According to HSE06 hybrid DFT, Cu3AgHg2Si2Se4Te4 (C2) (remark: doubtful: it includes the strain energy of another functional's geometry) has an energy relative to the composition-weighted average of Cu2HgSiSe2Te2 and Ag2HgSiSe2Te2 in their Aem2 forms of 12.17 meV per atom.